Computed values

| Crystal | Space group | Functional | ΔE_mix vs. I4/mmm Li2BaAs2 and I4/mmm Li2BaP2 [meV atom⁻¹] |
|---|---|---|---|
| orthorhombic As3Ba2Li4P | Amm2, No. 38 | LDA | 4.673 |